According to HSE, Vac_Se⁰ (next to 1 Ga and 3 Rh) in a sheet of RhGaSe3 (20-atom cell) (remark: doubtful) has an E_vac − E_CBM of 4.29 eV. At the MS0 level, Li2AcBS4 (100) in I-42m (15.8 Å film) shows an E_vac − E_CBM of 3.82 eV. According to HSE, the (001) surface of K2OsBr6 in C2/m (11.9 Å film) has an E_vac − E_CBM of 4.64 eV. At the GGA-PBEsol level, M'-ytterbium tantalate (010) (5.3 Å film) (remark: 4f levels left out) shows an E_vac − E_CBM of 3.16 eV. According to HSE06+D3(BJ), an atomically thin sheet of BiSF in Pnma (2 layers) has an E_vac − E_CBM of 3.72 eV. According to r2SCAN+rVV10, a sheet of BSe in R-3m (4 layers) has an E_vac − E_CBM of 2.93 eV. At the HSE level, CsPbBiCl6 (11-20) in P312 (11.0 Å film) shows an E_vac − E_CBM of 3.37 eV. At the GGA-PBEsol level, BeAg2I4 (101) in I-42m (16.7 Å film) shows an E_vac − E_CBM of 3.33 eV. At the r²SCAN level, Mg2ZnTe3 (010) in Cc (20.1 Å film) shows an E_vac − E_CBM of 3.25 eV. At the DFT-LDA level, the (100) surface of Ca2Zr3O8 in C2/m (15.7 Å film) shows an E_vac − E_CBM of 0.67 eV. According to HSE03, the (11-20) surface of Pb2CdSn2S5 in R-3m (6.1 Å film) has an E_vac − E_CBM of 4.43 eV. According to r²SCAN, the (010) surface of La2WO6 in Pmn21 (8.8 Å film) has an E_vac − E_CBM of 3.09 eV. At the DFT-LDA level, SrScIn (100) in P4/nmm (12.3 Å film) shows an E_vac − E_CBM of 2.70 eV. At the r²SCAN level, YInV2O8 (100) in I-4m2 (10.5 Å film) shows an E_vac − E_CBM of 4.66 eV. At the r²SCAN level, double perovskite LiLa2SbO6 (010) (5.7 Å film) shows an E_vac − E_CBM of 2.80 eV. According to GGA-PBEsol, holmium phosphate (110) in I41/amd (7.3 Å film) has an E_vac − E_CBM of 6.01 eV.